Compound & Symmetry & Method & Magnetic moment per atom [μ_B/atom] \\
\hline
MgCdMnF6 & P-31c & r2SCAN+U & 0.0 \\